DFT results

At the r2SCAN level, AlBeGaO4 [R3m] shows a density of 4.52 g cm⁻³, a ΔE vs. competing phases of 125 meV atom⁻¹ and a cohesive energy (E_coh) of 5.75 eV/atom.
According to PBE, Ba2GdSe6Ta [P2_1/c] has a largest atom-resolved magnetic moment of 6.88 Bohr magnetons, a magnetization of 0.28 T and a min(E_non-FM) − EFM of 0.0 meV per magnetic atom.